{"compound": "antipolar orthorhombic (Pbca) HfO2", "system": "clamped to the polar phase's (001) plane at +1% biaxial strain, in its own lowest orientation", "method": "DFT (LDA)", "remark": "not checked against measurements", "computed band gap [eV]": 4.26}
{"compound": "cubic zinc-blende GaN with 33.3% of the cations substituted by Nd", "system": "zero external stress, random alloy modelled by one Ga32Nd16N48 SQS", "method": "DFT-PBEsol", "remark": "the same calculation in HSE06 missed its lab check; 4f levels left out", "computed band gap (counting any defect levels) [eV]": 1.51}
{"compound": "wurtzite AlN doped with Ge (12.5% of cation sites), charge-compensated by cation vacancies (4.17% of cation sites)", "system": "zero external stress, random alloy modelled by one Al40Ge6N48 SQS", "method": "r2SCAN+rVV10", "remark": "the same calculation in HSE06 missed its lab check", "computed band gap (counting any defect levels) [eV]": 2.79}
{"compound": "polar orthorhombic HfO2 (space group 29) with cation-site Ba at 3.12% and compensating O vacancies on 1.56% of the O sublattice", "system": "(111) epitaxial film, biaxial strain of -2%, alloy modelled by one Hf31BaO63 SQS, spatially uniform switching via a tetragonal structure", "method": "HSE06 on r2SCAN+rVV10 geometries", "remark": "the tetragonal structure is no minimum here, so the path may pass by others", "computed band gap (at the transition state) [eV]": 5.24}